First-principles data

At the GGA-PBEsol level, Sc$_3$Se$_2$S$_2$ (C2/m) shows a resistivity at 300 K of a square wire 8 nm wide of 43.6 μΩ cm.
According to GGA-PBEsol, Ti$_2$InC MAX phase has a resistivity at 300 K of a square wire 8 nm wide of 18.2 μΩ cm.